- Co (0001) coating on Ti-terminated tetragonal perovskite-type PbTiO3 (100): r2SCAN+rVV10 with HSE06 band edges electron barrier 0.91 eV
- hexagonal WN (10-10)/cubic InP (110): r2SCAN+rVV10 with HSE06 band edges (remark: this method failed a lab check: a barrier's change between two metals on one substrate) electron barrier 0.55 eV, hole barrier 0.84 eV
- PdSn3 on top of O-terminated diamond (111): r2SCAN with HSE06 band edges (remark: this method failed its lab check) electron barrier 4.18 eV, hole barrier 1.12 eV
- Er3Si5 on top of Si (100), with O segregated at the interface: r2SCAN with HSE06 band edges (remark: this method failed its lab check; 4f levels left out) electron barrier 0.27 eV, hole barrier 0.85 eV